Simulation summary

| Formula | Space group | Case | experiment | Method | Remark | Result |
|---|---|---|---|---|---|---|
| LaYCd2 | Fm-3m, #225 | - | - | r2SCAN+SOC | - | formation energy per atom -0.38 eV per atom |
| Pb7Sn3 | C2/m, #12 | -2% (001) biaxial strain | - | PBEsol | without LO-TO splitting | highest Γ-point phonon frequency 86 cm⁻¹ |
| RbMgTlF4 | I4mm, #107 | - | - | r2SCAN | without LO-TO splitting | highest Γ-point phonon frequency 443 cm⁻¹ |
| ZrSn2Te6 | C2/m, #12 | - | - | r2SCAN+D3(BJ) | doubtful: it relaxed to a cell whose proportions differ from the given one's by over 8% | lowest Γ-point phonon frequency excluding acoustic modes (imaginary reported as negative) 18.49 cm⁻¹ |
| LaPd2Cd | R-3m, #166 | - | - | HSE06 | - | density of electronic states g(E) within roughly 0.2 eV on either side of the Fermi level 0.455 states/eV per atom; mean Fermi speed 5.364 10⁵ m/s; G_VRH 26.87 GPa; isotropic Young's modulus in the Voigt–Reuss–Hill (VRH) scheme 71.90 GPa; c11 121.2 GPa; c12 66.46 GPa |
| hcp Mg | P63/mmc, #194 | under uniaxial strain of -2.4% in the [11-20] direction | - | PBEsol | - | density of electronic states g(E) within roughly 0.2 eV on either side of the Fermi level 0.402 states/eV per atom; mean Fermi speed 9.347 10⁵ m/s; direction-averaged Drude plasma frequency 7.705 eV; ρ × λ (directional average) 9.698 10⁻¹⁶ Ω m²; ΔE vs. the undeformed cell 2.236 meV/atom; axial stress under uniaxial loading (tensile positive) -1.007 GPa |
| MgSe | R3m | -0.8% uniaxial strain along [1-100] | unstrained MgSe (cubic): density = 4.2 g/cm³ | r2SCAN | - | unit-cell edge length a 4.188 Å; cell length c 30.76 Å; crystallographic density D_x 3.283 g/cm3; ⟨d_NN⟩ 2.566 Å; shortest Se–neighbor distance in the first coordination shell 2.564 Å; d_max from Se to its first coordination shell 2.577 Å |
| BaAu2Sn2 | I4/mmm, #139 | shear strain of +3% between the [110] and [001] directions | - | r2SCAN | - | lowest Γ-point phonon frequency excluding acoustic modes (imaginary reported as negative) 42.36 cm⁻¹ |
| CdGa4P4Se | R3m, #160 | uniaxial ε_[0001] = +1%, ε_⊥ = 0 | - | DD-r2SCANH | - | theoretical electronic band gap 2.20 eV |
| CdPb3Sn2S6 | Pm, #6 | - | - | LDA | doubtful: it includes the strain energy of another functional's geometry | formation energy referenced to the Pmmn phases of Pb2SnS3 and Cd2SnS3 13.68 meV/atom |
| Sn2Si3Ge5 | R3m, #160 | - | - | PBEsol | without LO-TO splitting | highest Γ-point phonon frequency 381 cm⁻¹ |
| MoPt2 | Immm | - | - | PBEsol | - | density of electronic states g(E) within roughly 0.2 eV on either side of the Fermi level 0.612 states/eV per atom; mean Fermi speed 5.329 10⁵ m/s |